Compound & Space group & System & Method & Remark & Substitution energy [eV] \\
\hline
ramsdellite TiO2 & - & platinum-on-titanium substitution, 1 in 8 & DFT-PBEsol & - & 7.94 \\
ordered Sn0.5Ge0.5O2 & Pmmm & bismuth-on-tin substitution (site 2 of 2), 1 in 6 & DFT (LDA) & doubtful: it includes the strain energy of another functional's geometry & 4.17 \\
LiTiP2O7 & P21 & germanium-on-phosphorus substitution (site 2 of 2), 1 in 8 & DFT-HSE06 & doubtful: it includes the strain energy of another functional's geometry & 2.71 \\
CaAu6Ge2 & P4/mmm & Pd substituting for Au (12-fold site), 1 in 24 & PET-OMat-S (machine-learned potential) & - & -0.06 \\
As2Te3 & P-1 & phosphorus-on-arsenic substitution, 1 in 14 & MACE-MPA-0+D3(BJ) (machine-learned potential) & - & 0.47 \\
delafossite YCuO2 & R-3m & tungsten-on-copper substitution, 1 in 13 & DFT-r2SCAN & - & 3.08 \\
tetragonal BaO2 & I4/mmm & B substituting for O, 1 in 16 & DFT-PBEsol & - & 3.11 \\
TiZnIn2 & P4/mmm & copper-on-zinc substitution, 1 in 8 & DFT-HSE06 & - & -0.17 \\
pyrite-type PbO2 & Pa-3 & hafnium-on-lead substitution, 1 in 8 & SG4 & - & -7.58 \\
FeGaGe & Fddd & tin-on-germanium substitution, 1 in 12 & DFT-HSE06 & doubtful: it includes the strain energy of another functional's geometry & 0.18 \\
TaTi2C3 & P-3m1 & nitrogen-on-carbon substitution (next to 3 Ta and 3 Ti), 1 in 12 & PET-OMAD-S (machine-learned potential) & - & -1.74 \\
Ti4NbAl5 & Cm & Si substituting for Al (next to 6 Al, 2 Nb and 4 Ti), 1 in 15 & DFT-r2SCAN & - & 0.08 \\